First-principles data

Task: estimate the r2SCAN+rVV10 result for TiMnTe4 (P-3m1) (at 1.5 GPa).
Answer: density of electronic states g(E) within roughly 0.2 eV on either side of the Fermi level 0.498 states/eV per atom, spin polarization around the Fermi energy 49.40 % and largest atomic spin magnetic moment 3.563 μB